{"compound": "protonolysis reaction Al(CH3)2Cl(g) + PH3(g) → Al(CH3)2(PH2)(g) + HCl(g)", "method": "ωB97M-V//ωB97X-D3(BJ)", "Eckart tunneling correction factor for the highest transition state at 100 °C": 1, "Eckart tunneling correction factor for the highest transition state at 200 °C": 1, "Eckart tunneling correction factor for the highest transition state at 300 °C": 1, "Eckart tunneling correction factor for the highest transition state at 400 °C": 1}
{"compound": "interstitial carbon at the asymmetric Σ27 grain boundary (1 -4 1)/(-11 -4 5) in body-centred cubic tungsten (35.4° misorientation)", "system": "site 70 of 77, sorted from most to least stable with an ML potential, 0.78 solute atoms nm⁻²", "method": "r2SCAN + Landauer transport", "remark": "this method missed its lab check on pure metals' clean boundaries", "added area-specific resistance vs. the undoped boundary [fΩ m²]": 0.048, "specific resistance [fΩ m²]": 1.50, "mean probability of electron backscattering into the (1 -4 1) grain for incidence from that grain [%]": 56.7, "mean probability of electron backscattering into the (-11 -4 5) grain for incidence from that grain [%]": 55.7, "G/A (Landauer) [×10¹⁵ S/m²]": 0.3749}